Ta3W3Li4 (space group Amm2, no. 38)
functional: HISS
remark: doubtful: the cell and its end members may not have kept one structure
ΔE_mix vs. I4/mmm Ta3Li2 and I4/mmm W3Li2: 46.46 meV atom⁻¹